Simulation summary

| Compound | Symmetry | System | Functional | Remark | Result |
|---|---|---|---|---|---|
| clean (0001) facet of Ru | - | reaction [C4H9S]* + TiCl4 → Cl* + [C4H9S]TiCl3 at a full inhibitor layer of butanethiol (bound by BuSH → C4H9S* + ½ H2; 5.7 per nm²), less one molecule per cell,, 1.57 nm² cell | rev-vdW-DF2//r2SCAN+rVV10 | not checked against measurements; from a constrained structure, not a true saddle; the products lie above the transition state; the top may be a constrained point on the way into the layer | transition-state energy (relative to the separated reactants) -0.01 eV |
| gas-phase dissociation Ta(O)Me2⁺ → TaMe2 + O⁺ | - | - | ωB97M-V//ωB97X-D3(BJ) | not checked against measurements | dissociation energy at 0 K 14.58 eV |
| gaseous SiCl(NHMe)⁻ | - | doublet, anion of: chloro(methylamido)silicon | ωB97X-D3(BJ) | - | Si-Cl distance 2.309 Å; Si-N distance 1.787 Å; Cl-Si-N angle 98 degrees |
| amorphous SiOCN with 11 at.% H (Si40O40N18C10H14 model) | - | one H2 molecule, at one cell's bottleneck, in a ring of 8 Si, 2 C, 1 N and 5 O atoms, centred 2.1 Å from the nearest atom of the undisturbed glass, closest contact H to O 2.16 Å | r2SCAN on r2SCAN+rVV10 geometries | not checked against measurements; the glass is a bond-switching model | barrier to permeation (highest point of the easiest path through the glass, relative to the free gas) 0.44 eV; barrier to diffusion (highest point of the easiest path through the glass, relative to the lowest site) 0.49 eV |
| reaction cyclo[CCHCH2CHCHCHCHCH]* → CHCHCHCHCHCH2CHC* on Al-terminated θ-CuAl2(001) | - | - | harmonic transition-state theory on rev-vdW-DF2 | this method missed its lab check on barriers | log10 of the forward rate constant in s⁻¹ (200 °C) 0.9; log10 of the forward rate constant in s⁻¹ (300 °C) 3.1; log10 of the forward rate constant in s⁻¹ (400 °C) 4.6; log10 of the backward rate constant in s⁻¹ (300 °C) -0.9 |
| erbium-doped wurtzite GaN (33.3% of cation sites) | - | stress-free, one quasi-random Ga32Er16N48 cell, single domain | PBEsol | the same calculation in r2SCAN+rVV10 missed its lab check | piezoelectric constant d33 16.3 pm/V; piezoelectric constant d31 -6.9 pm/V; piezoelectric constant d15 -5.0 pm/V; piezoelectric constant d33,f of a clamped film (along c) 8.66 pm/V |
| *CH3C → *CH2C + *H over Mo(111) | - | - | harmonic transition-state theory on rev-vdW-DF2 | this method missed its lab check on barriers | log10 of the forward rate constant in s⁻¹ (200 °C) 10.4; log10 of the forward rate constant in s⁻¹ (300 °C) 10.8; log10 of the forward rate constant in s⁻¹ (400 °C) 11.1; log10 of the backward rate constant in s⁻¹ (300 °C, per site at unit coverages) 7.2 |
| otherwise H-covered Si(110) | - | reaction SnCl2(g) → SnCl2* (addition to dangling bonds; the Sn atom bridges the two sites) at two bonded surface atoms (bare Si and bare Si), 1.25 nm² cell | transition-state theory on HSE06-D3(BJ)//r2SCAN+rVV10 | r2SCAN+rVV10 missed its lab check on barriers; a barrierless path may exist; a lower path may exist | log10 of the rate constant of crossing the barrier in s⁻¹ (from the adsorbed state, 400 °C) 11.0; log10 of the rate constant of crossing the barrier in s⁻¹ (from the adsorbed state, 600 °C) 11.3; log10 of the rate constant of crossing the barrier in s⁻¹ (from the adsorbed state, 800 °C) 11.5; log10 of the rate constant of crossing the barrier in s⁻¹ (from the adsorbed state, 1000 °C) 11.7 |
| Pt | Fm-3m | adsorbed atomic H on the (111) surface, unreconstructed, with the B step (close-packed, with a triangular microfacet), on the vicinal (332) surface with terraces 12.8 Å wide, one H per 8.3 Å of step, with H in the terrace's middle, in an fcc hollow, bonded to 3 Pt of the terrace | PBEsol | - | height above the unrelaxed terrace 0.95 Å; shortest H-Pt distance 1.82 Å |
| HfCpNCl2 adsorbed on Hf/N-terminated HfN(100) | - | - | RPBE//rev-vdW-DF2 | the same calculation in rev-vdW-DF2 missed its lab check; the program warned about an electronic state | formation energy (against Hf(s), CH4(g), HCl(g), NH3(g) and H2(g)) 1.35 eV |
| *AlH2F → *AlHF + *H over Rh(111) | - | - | RPBE//rev-vdW-DF2 | a bond is so stretched that an adsorbate may be little more than its pieces | activation barrier from the adsorbed reactant 0.04 eV |
| gaseous GeO(OH) | - | name: hydroxooxogermanium | ωB97X-D3(BJ) | - | Hirshfeld charge on the Ge atom 0.50 e; Hirshfeld charge on the lone O on the central Ge -0.36 e; Hirshfeld charge on the hydroxo ligand -0.14 e; Hirshfeld spin population on the Ge atom 0.39; Hirshfeld spin population on the lone O on the central Ge 0.52; Hirshfeld spin population on the hydroxo ligand 0.09 |
| Si–N bond rupture upon H2SO4 attack on the silicon nitride model compound Si(NH2)3-N(SiH3)2 in aqueous media | - | 3 further explicit waters, etchant at 1 mol/L, its parts already together, associative path | ωB97M-V/SMD//B3LYP-D4 | this method missed its lab check | electronic energy of the reactant complex relative to the separated reactants -96.5 kJ/mol; electronic energy of the first transition state relative to the separated reactants (Si-O forms) -89.0 kJ/mol; electronic energy of the first intermediate relative to the separated reactants (adduct) -119.0 kJ/mol; electronic energy of the second transition state relative to the separated reactants (H transfer) -117.5 kJ/mol; electronic energy of the second intermediate relative to the separated reactants (adduct) -169.4 kJ/mol; electronic energy of the third transition state relative to the separated reactants (H transfer) -160.1 kJ/mol |
| the gas-phase reaction MoO2Br2 + Si(NH2)4 → MoO(NHSi(NH2)3)(OH)Br2 | - | second reactant: a molecular model of an amino group; surface modeled: silicon nitride | transition-state theory with Eckart tunneling on ωB97M-V//ωB97X-D3(BJ) (ωB97X-V for some structures) | not checked against measurements; another of the model's groups binds in the highest saddle, which may lie too low | log10 of the rate constant in cm³ molecule⁻¹ s⁻¹ (100 °C, high-pressure limit) -23.6; log10 of the rate constant in cm³ molecule⁻¹ s⁻¹ (200 °C, high-pressure limit) -22.0; log10 of the rate constant in cm³ molecule⁻¹ s⁻¹ (300 °C, high-pressure limit) -20.9; log10 of the rate constant in cm³ molecule⁻¹ s⁻¹ (400 °C, high-pressure limit) -20.1 |
| an isolated pair of neutral V and Zr atoms | - | lowest electronic state found, spin-unrestricted | scalar-relativistic r2SCAN | spin-contaminated, so the true ground state's may differ | net number of unpaired spins (1.5 Å apart) 1; net number of unpaired spins (1.6 Å apart) 1; net number of unpaired spins (2 Å apart) 3 |
| grain-boundary Cl in fcc Cu (Σ19 symmetric tilt, (331) plane, [1-10] axis) | - | one solute atom per 1.11 nm² | RPBE | only its sign in r2SCAN was checked against measurements | Rice-Wang change in the work of separation per solute atom (negative if embrittling) (solute at its most stable site on either fracture surface) -2.89 eV |
| single silver atom on the (0001) face of cobalt | - | - | RPBE | the same calculation in r2SCAN+rVV10 missed its lab check on barriers | hopping diffusion barrier in the easiest direction 0.035 eV |
| amorphous Ga-Zn-O with Ga:Zn = 1:1 | - | Ga atom (bonded to 4 O at 1.84 to 1.89 Å) (the lower in coupling of 2 such), defect-free, quenched sample 2 | LAK on r2SCAN geometries | such values missed their lab check; a learned potential made the glass | quadrupole coupling C_Q of ⁷¹Ga -16.3 MHz |
| oxygen interstitial defect in amorphous In-Ga-Zn oxide of metal composition In:Ga:Zn = 3:1:1 | - | at a site where it rests at charge 0 as a peroxide ion, with O bonded to Ga at 1.89 Å, In at 2.23 Å, and O bonded to Zn at 2.03 Å, In at 2.24 Å, Fermi level at the conduction band minimum, against ½O2 | HISS | a learned potential made the glass; not checked against measurements, and a related check on crystals missed; one site in one model | formation energy (charge 0) 0.35 eV; formation energy (charge -2) -1.13 eV |
| clean (100) surface of TiN | - | reaction C5H4N* + H2 → pyridine + H* at a full inhibitor layer of pyridine (bound by pyridine → C5H4N* + ½ H2; 4.5 per nm²), 1.78 nm² cell | r2SCAN+rVV10 | this method missed its lab check on layers' densities and losses | activation barrier (from the adsorbed state) 0.65 eV; transition-state energy (relative to the separated reactants) 0.47 eV; reaction energy (from the separated reactants to the adsorbed products) -0.50 eV; reaction energy (from the separated reactants to the separated products) 0.79 eV; desorption energy of the gaseous product 1.29 eV |
| baddeleyite-type HfO2 | - | F-vacancy pair (F(O)–Vac(O)), on the O site with 4 Hf neighbours at a mean 2.20 Å and the O site with 3 Hf neighbours at a mean 2.08 Å, net spin 0 μB at charge +1 and 1 μB at charge 0 | r2SCAN + one-dimensional multiphonon theory with HSE06 coupling | from an extrapolated curve; near or past the s-wave limit, so it only shows fast capture; such values missed their lab check badly, and real capture can be far faster | direct multiphonon capture cross-section at 300 K (electron capture at charge +1) 9.1e-14 cm² |
| coincidence interface of Mo(110) with Si-terminated 3C-SiC(111) | - | matched at 6:5 surface cells, rotated by 19.5°, SiC strained by 2.3% and 0.2% | r2SCAN | this method missed its lab check; an idealized interface; its electronic or magnetic state is unsure | work of adhesion 3.71 J/m²; work of separation (each face keeping its interfacial atoms) 4.15 J/m² |
| dissociation of adsorbed CCCC into 2 adsorbed C2 on the Ni/Si-terminated NiSi(111) surface | - | - | rev-vdW-DF2 | the saddle has no imaginary mode on a rigid slab | C-C distance in the transition state (breaking bond) 2.36 Å; net Bader charge on the adsorbate in the transition state -3.86 e; zero-point correction to the forward barrier -0.09 eV |
| Mo substituting for Ru at the Σ5 (310)[001] symmetric tilt grain boundary in CsCl-type RuAl | - | 1.18 solute atoms per nm² | r2SCAN | - | shortest Mo-Ru distance 2.49 Å; shortest Mo-Al distance 2.53 Å; Bader charge of the Mo solute 0.16 e; expansion normal to the boundary, relative to the clean one 0.03 Å |
| polar orthorhombic (Pca21) HfO2 with La on 6.25% of the cation sites and Nb on 6.25% of the cation sites | - | stress-free, one quasi-random Hf28La2Nb2O64 cell, uniform polarization reversal with the polar and spacer layers swapping roles | HSE06 on r2SCAN+rVV10 geometries | not checked against measurements; may be too low, as this method's own top may lie elsewhere; another path to the same state is lower | switching barrier 24.9 meV per formula unit |
| (0001)-oriented graphite | - | one impact of a neutral 5 eV Ar atom, incident at 60° from the normal, on a line that passes 1.38 Å from C at the top and 1.31 Å from C at the top, slab at 0 K, depths below the host's highest atom, negative above it | r2SCAN molecular dynamics | one trajectory, not a mean | distance from the projectile to its nearest atom (at 88.4 fs) 2.85 Å; distance from the projectile to its nearest atom (at 119.6 fs) 3.17 Å; distance from the projectile to its nearest atom (at 135.2 fs) 3.35 Å; distance from the projectile to its nearest atom (at 150.7 fs) 3.50 Å; distance from the projectile to its nearest atom (at 181.9 fs) 3.77 Å |
| Zr-doped polar orthorhombic (Pca2_1) HfO2 with Zr on 75% of cation sites, the dopants filling adjacent cation planes normal to the polar phase's c axis in turn | - | stress-free, Zr24Hf8O64 cell, uniform polarization reversal with the polar and spacer layers swapping roles | r2SCAN+rVV10 | another path to the same state is lower | volume per cation site (at the transition state) 36.10 Å³; computed band gap (at the transition state) 5.1 eV |
| amorphous multicomponent oxide with In, Ga and Zn cations in a mole ratio of 2:1:2 | - | O atom (of a hydroxyl; neighbours In at 2.21 Å (which has 6 O), In at 2.32 Å (6 O), In at 2.34 Å (5 O); H at 0.993 Å; 0.99 Å from the defect) at interstitial H (charge +1; as a hydroxyl; nearest metals In at 2.5 Å, Ga at 2.7 Å, In at 2.7 Å, In at 2.9 Å and Ga at 2.9 Å) | r2SCAN | not checked against measurements; a learned potential made the glass; without the cell's charged background, about 0.2 eV higher per unit of positive charge; with the core hole its sign may differ | initial-state O 1s binding-energy shift (relative to its element's mean in the defect-free film) 1.00 eV; initial-state O 1s binding-energy shift (relative to the same atom without the defect) 0.93 eV |
| dissociation of adsorbed C2H6 into 2 adsorbed CH3 on the Al/Ni-terminated NiAl(110) surface | - | - | rev-vdW-DF2 | not checked against measurements | reaction energy (each species adsorbed separately) 1.03 eV |
| LaNiSb | P63/mmc | r2SCAN structure | r2SCAN with spin–orbit coupling | - | product ρλ of resistivity and mean free path (constant mean free path, along a) 31.6 ×10⁻¹⁶ Ω m²; product ρλ of resistivity and mean free path (constant mean free path, along c) 80.2 ×10⁻¹⁶ Ω m²; product ρλ of resistivity and mean free path (constant mean free path, from the conductivity's mean over directions) 39.6 ×10⁻¹⁶ Ω m² |
| monoclinic (P21/c) HfO2 with Sc on 12.5% of the cation sites and compensating vacancies on 3.12% of the O sites | - | clamped to the polar phase's (001) plane at -2% biaxial strain, in its own lowest orientation, one quasi-random Hf28Sc4O62 cell | r2SCAN+rVV10 | not checked against measurements | shortest edge of the pseudocubic cell 4.929 Å; middle edge of the pseudocubic cell 5.100 Å; longest edge of the pseudocubic cell 5.345 Å |
| hydroxylated monoclinic ZrO2(-111), with 4.5 bridging OH per nm² | - | MoO2Cl2 adsorbed on a full inhibitor layer of trimethoxy(propyl)silane (bound by Si(nPr)(OMe)3 + H* → SiC5H13O2* + CH4O; 2.3 per nm²), 1.33 nm² cell | HSE06-D3(BJ)//r2SCAN+rVV10 | not checked against measurements; includes a rearrangement of the surface | molecular adsorption energy (negative if bound) -0.50 eV |